DFT results

We ran r2SCAN+rVV10 on Rb₂AgVCl₆ (C2/m, No. 12) (remark: the magnetic order is undecided) and found that its magnetic moment per atom is 0.20 μB per atom. When LiFe₃Co₃P₄ (P6̄m2, No. 187) is calculated with DFT-LDA, the magnetic moment per atom is 0.00 μB per atom. We ran r2SCAN meta-GGA on GdPtAg (Pnma, No. 62) (remark: the magnetic order is undecided) and found that its magnetic moment per atom is 0.00 μB per atom. We ran r2SCAN meta-GGA on Ca₂Ga₂O₅ (Ima2, No. 46) and found that its magnetic moment per atom is 0.00 μB per atom.